Simulation summary

r2SCAN meta-GGA gives orthorhombic gold tin antimonide Au2SnSb in Pmn21 a crystal density of 11.03 g cm⁻³, an E_compound − E_competing phases of 4 meV/atom, a cohesive energy of 3.25 eV atom⁻¹ and a density of states at the Fermi level of 0.32 per eV per atom.
r2SCAN meta-GGA gives cubic cerium carbide CeC in Fm-3m a crystal density of 7.21 g cm⁻³, an E_compound − E_competing phases of 123 meV/atom, a cohesive energy of 5.99 eV atom⁻¹ and a density of states at the Fermi level of 0.57 per eV per atom. In the lab, CeC (phase not stated) shows a density of 7.483 g/cm³ (X-ray).
r2SCAN meta-GGA gives tetragonal Fe3 Mg2 N8 Si3 in P-4 a formation energy per atom of -0.84 eV atom⁻¹.
r2SCAN+U+rVV10 predicts that β-Ni(OH)2 has a computed smallest direct band-gap energy E_g,dir of 3.66 eV. Experiment gives Ni(OH)2 (P-3m1) an optical gap of 3.7 eV (approximate, p-type, discharged electrode material, optical absorption).
r2SCAN+rVV10 predicts that monoclinic Cs4 S3 Te3 in P21/m has an incompressibility of 15 GPa.
HSE06 hybrid DFT gives tetragonal Be2 Po1 Se1 in I-42d a computed smallest direct band-gap energy E_g,dir of 2.49 eV, a crystal density of 6.15 g cm⁻³ and an E_compound − E_competing phases of 46 meV/atom.
r2SCAN meta-GGA predicts that tetragonal gold indium gallium telluride Au2InGaTe4 in I-4 has a magnetization M of 0.00 μB per atom.
Meep, on r2SCAN+rVV10 with the gap of G0W0@r2SCAN predicts that monoclinic In1 O6 Sb3 in C2 (gap: G0W0, wavelength: 193, period: 100, width: 30, height: 150) has a wire grid polarizer contrast ratio at 193 nm of 39.4 dB and a wire grid polarizer transmission (193 nm) of 26 %.
r2SCAN with spin-orbit coupling gives monoclinic Bi2 I2 Ru1 Sb2 in Cm an overall single-axis fraction of the CBM spin texture (r2SCAN) of 65 % and a valley splitting Δ_v of the valence band edge at the r²SCAN level of 99 meV.
r2SCAN meta-GGA predicts that hexagonal yttrium aluminum germanide YAlGe in P63/mmc has a crystal density of 5.02 g cm⁻³, an E_compound − E_competing phases of 61 meV/atom, a cohesive energy of 4.53 eV atom⁻¹ and a density of states at the Fermi level of 0.18 per eV per atom.
r2SCAN meta-GGA predicts that hexagonal InGaO3 in P63/mmc (gap: HSE06, wavelength: 589, thickness: 500) has a computed Kane energy parameter of the lowest vertical band-to-band transition of 3.12 eV.
HSE06 hybrid DFT predicts that tetragonal Ga1 Ir1 O6 Te1 in P42nm has a formation energy per atom of -1.16 eV atom⁻¹.
r2SCAN+rVV10 gives NaTmZnS3 in R3m (temperature: 300) a c-axis lattice thermal conductivity at 300 K from the Boltzmann transport equation with r2SCAN of 2.05 W m⁻¹ K⁻¹.
r2SCAN meta-GGA gives hexagonal lithium hafnium vanadium nitride Li2HfV6N9 in P6322 (remark: the magnetic order is undecided) a magnetization M of 0.01 μB per atom.
Boltzmann equation in PET-OMat, on a structure that the potential relaxed and DFT didn't predicts that cubic manganese indium oxide MnIn2O4 in Fd-3m (temperature: 300, grain: 50) has a κ_C/(κ_P + κ_C) at 300 K (phonon BTE, ML potential) of 2.86 %, a relative contribution of four-phonon processes to the scattering of heat-carrying modes at 300 K, from the Boltzmann transport equation with a machine-learned potential of 4.3 %, a MFP below which phonons contribute 50% of κ_lat at 300 K (ML potential, BTE) of 157.7 nm, a κ_lat (a axis, 300 K, MLIP-BTE) of 16.22 W m⁻¹ K⁻¹, a b-axis lattice thermal conductivity at 300 K (machine-learned interatomic potential, phonon BTE) of 16.22 W m⁻¹ K⁻¹ and a κ_L along c at 300 K (MLIP-BTE) of 16.22 W m⁻¹ K⁻¹.
r2SCAN meta-GGA predicts that LiAgB2S4 in I-4 has a magnetization M of 0.00 μB per atom.
r2SCAN meta-GGA gives a (11-26)-oriented surface of hexagonal Ca2 F2 Mg1 Si1 in P63/mmc (remark: perhaps lowered by a distortion) a specific surface energy of 0.70 J/m².
r2SCAN+U gives Ba2MoO5 in P212121 a shear modulus of 40 GPa and a Young's modulus of elasticity of 101 GPa.
Boltzmann equation in r2SCAN+U predicts that rhombohedral As1 Cu3 O3 in R3c (temperature: 300) has a mean phonon Γ/ω (r2SCAN+U, 300 K) of 10.8 %.
r2SCAN+U gives orthorhombic lanthanum copper oxide La2Cu2O5 in Pnma a maximum local magnetic moment of 0.63 μ_B, a spontaneous magnetization of 0.00 T and an energetic preference for ferromagnetism over the lowest-lying alternative ordering of -31 meV per magnetic atom.
r2SCAN meta-GGA gives wurtzite LiF in P63mc a magnetization M of 0.00 μB per atom.
HSE06 hybrid DFT gives CrRhF6 in R-3 (temperature: 300) a proportion of heat-carrying phonon scattering due to 4-phonon interactions at 300 K (Peierls-Boltzmann equation, HSE06 hybrid functional) of 6.7 % and a Λ_50 at 300 K (phonon BTE, HSE06) of 49.7 nm.
r2SCAN, harmonic predicts that V3Ru5CuGe in R3m (element: Ge) has a r2SCAN rms vibrational amplitude of Ge per Cartesian direction at 298 K of 0.062 Å.
r2SCAN+rVV10 gives rhombohedral potassium indium antimonide KIn2Sb2 in R-3m an incompressibility of 29 GPa.
r2SCAN meta-GGA gives cubic cobalt iridium selenide CoIr2Se4 in Fd-3m a shear modulus of 45 GPa and a Young's modulus of elasticity of 117 GPa.
HSE06 hybrid DFT gives monoclinic magnesium hafnium nitride Mg4HfN4 in P2/m a computed bandgap energy of 2.31 eV.
r2SCAN+rVV10 predicts that a (11-24)-oriented surface of hexagonal calcium copper phosphide CaCuP in P63/mmc has a specific surface energy of 1.21 J/m².
r2SCAN for the defects, against the other code's G0W0 band edges predicts that orthorhombic zinc arsenide ZnAs in Pbca has a p-type pinning level above the G0W0 valence band edge of -0.37 eV and an n-type doping limit below the G0W0 CBM of -0.12 eV.
r2SCAN meta-GGA gives orthorhombic protactinium ruthenium germanide PaRuGe in Cmcm a r.m.s. velocity on the Fermi surface of 2.61 10⁵ m/s.
r2SCAN meta-GGA predicts that orthorhombic Al1 B6 Cr6 Si2 in Cmmm has a computed bandgap energy of 0.00 eV.
r2SCAN meta-GGA gives a (010)-oriented surface of wurtzite-kesterite Ag2ZnSiS4 an ionization potential of 6.11 eV.
r2SCAN meta-GGA gives tetragonal Nb1 Se1 Si1 in P4/nmm a magnetization M of 0.00 μB per atom.